{"compound": "bare tetragonal SrTiO3(001), SrO-ended", "system": "ordered monolayer of the sulfonic acid C12H26O3S (R-SO3H → RSO3* + H*, R = dodecyl, H* on a surface anion), 3.3 × 10¹⁴ molecules/cm², 1 per cell", "method": "r2SCAN+rVV10 on rev-vdW-DF2 geometries", "remark": "this kind of calculation missed its lab check; such changes were mostly too negative", "change in work function on coating (the step in the vacuum level, with no band bending) [eV]": 1.34}
{"compound": "amorphous In-Ga-Zn-O (In:Ga:Zn = 3:1:1)", "system": "In atom (neighbours O at 2.10, 2.19, 2.21 and 2.24 Å; H at 1.74 Å; nearest metal In at 3.33 Å; 1.74 Å from the defect) at an O vacancy holding two H (charge 0; as two H on metals; the missing O was bonded to 1 In and 2 Ga; nearest metals Ga at 2.0 Å, Ga at 2.2 Å, In at 2.7 Å, In at 3.4 Å and In at 3.6 Å)", "method": "r²SCAN", "remark": "not checked against measurements; a learned potential made the glass; with the core hole its sign may differ", "initial-state In 1s binding-energy shift (relative to its element's mean in the defect-free film) [eV]": -0.36, "initial-state In 1s binding-energy shift (relative to the same atom without the defect) [eV]": -0.10}